Computed values

Ga5Al3AsSb7 (Pmm2); r2SCAN; energy of formation: -0.26 eV/atom
Au6In2SnSb (Pmm2); r2SCAN; energy of formation: -0.01 eV/atom
Nb3TiC2Sn2 (P3m1); r2SCAN+SOC; energy of formation: -0.60 eV/atom
Pb3Cd2S5 (I4/mmm); HSE06; energy of formation: -0.57 eV/atom
Mn2GeBr6 (P-31m), ordered P-31m structure with 33% unlike-atom pairs; LDA (remark: doubtful: it includes the strain energy of another functional's geometry); energy of formation: -0.80 eV/atom
anatase hafnium(IV) oxide (I41/amd); r2SCAN; energy of formation: -3.90 eV/atom; vs expt.: HfO2 (phase not stated): formation enthalpy -271.1 kcal/mol (298 K)
ZrNbMo2Si2 (Pmn21); HSE06; energy of formation: -0.69 eV/atom
Cu7Pb (I4/mmm); HSE06 (remark: doubtful: it relaxed to a cell whose proportions differ from the given one's by over 8%); energy of formation: 0.08 eV/atom
Mg3Al2O6 (R3m); PBEsol; energy of formation: -2.84 eV/atom
FeNi5 (P4/mmm); r2SCAN (remark: doubtful: it includes the strain energy of another functional's geometry); energy of formation: -0.03 eV/atom
Ta2Nb3Ti2 (R-3m); OFR2; energy of formation: 0.06 eV/atom
tungsten tetrabromide oxide (WOBr4) (I4); RPA@r2SCAN; energy of formation: -1.00 eV/atom; vs expt.: formation enthalpy -548 kJ/mol (tetragonal)
Pb3Sn2SeTe4 (Imm2); PBEsol; energy of formation: -0.36 eV/atom
Zn2Hg2SSe3 (R3m); WC (remark: doubtful: it includes the strain energy of another functional's geometry); energy of formation: -0.45 eV/atom
KRbCd2Ru2Cl12 (C2); PBEsol; energy of formation: -1.07 eV/atom
Ta2NbMo5 (I4/mmm); r2SCAN+SOC; energy of formation: -0.16 eV/atom
CdHg2Zn2S5 (R3m); PET-OMAD-S (machine-learned potential); energy of formation: -0.50 eV/atom
CaMg2CdSe4 (Fmmm); SCAN+rVV10 (remark: doubtful: it includes the strain energy of another functional's geometry); energy of formation: -1.39 eV/atom
Sc2Ru3Co (R-3m); LDA; energy of formation: -0.37 eV/atom
Y2Pd5Si2 (P4/mmm); SevenNet-l3i5 (machine-learned potential); energy of formation: -0.94 eV/atom
NbMo2SiC4 (P3m1), ordered P3m1 structure with 30% unlike-atom pairs; PET-OMat-S (machine-learned potential); energy of formation: 0.27 eV/atom
Cr4AgHgSe8 (F-43m); r2SCAN; energy of formation: -0.68 eV/atom
Hf6SnBi2 (P-62m); HSE06; energy of formation: -0.25 eV/atom
CoPdSi2 (P4mm); RPA@r2SCAN; energy of formation: -0.33 eV/atom